Computed values

Q: What does MACE-MPA-0 (machine-learned potential) give for Cu4Rh2TiAl5 (I4/mmm, no. 139) (remark: doubtful: the cell and its end members may not have kept one structure)?
A: The energy relative to the composition-weighted average of Cu2RhAl3 and Cu2RhTi3 in their P4/mmm forms is -54.40 meV per atom.

Task: estimate the HSE06 result for silicon substituting for ruthenium in L12 NbRu3 (Pm-3m, no. 221) (substitution level 1/24) (remark: doubtful: it includes the strain energy of another functional's geometry).
Answer: substitution energy -1.7 eV

Q: What does PBEsol give for cadmium substituting for indium in ZrAuIn (F-43m, no. 216) (substitution level 1/8)?
A: The calculated E_gap (HOMO-LUMO) is 0.000 eV.

Task: estimate the PBEsol result for IrPdGe(1 0 0) surface (P4/nmm, no. 129) (5.8 Å thick film).
Answer: electron work function 5.0 eV